Computed values

At the LDA level, Sr2GaBiO6 (C2/m) shows a ΔE_f of -2.45 eV atom⁻¹.